DFT results

## Sr5GeBi2 in Pnma
r²SCAN+rVV10 results
CBM effective mass: 0.18 m_0

## CsTlNiI4 in P21/m
r²SCAN+U+rVV10 results
cell volume per atom: 40.4 Å^3/atom